CaMgP2Se6 in R3 | r2SCAN+D3(BJ) | volume: 25.2 Å³ per atom